{"compound": "the reaction CH* → C* + H* on Mo(110) precovered with 10.7 O per nm²", "system": "1.12 nm² cell", "method": "r2SCAN+rVV10//rev-vdW-DF2", "remark": "the same calculation in rev-vdW-DF2 missed its lab check on clean surfaces' barriers; the layer rearranges into a lower form than its reference; the layer has a lower arrangement that the search missed; the layer rearranges into a higher form than its reference, and a lower one may exist", "E_TS − E(separately adsorbed products) [eV]": 1.16}